Simulation summary

Within r2SCAN, Al₂NdGe₂ (P-3m1) is found to have an intensity reflection coefficient at 450 nm of 48 %, an intensity reflection coefficient at 550 nm of 45 %, an intensity reflection coefficient at 633 nm of 42 % and an intensity reflection coefficient at 650 nm of 41 %. ZnAu₃Ca₂ (Pmm2) was studied in r2SCAN, where its closest Au–Zn contact distance equals 2.54 Å, its smallest gold–gold separation d_min equals 2.75 Å and its closest Ca–Au contact distance equals 3.11 Å. Within r2SCAN+rVV10, K₄PoSe (P4/mmm) is found to have an enthalpy of formation of -1.2 eV per atom. Within r2SCAN, AlMgSc₃ (Cmcm) is found to have a volume scaling exponent of the magnetic moment of 0.20 and a bulk modulus of elasticity of 64.3 GPa.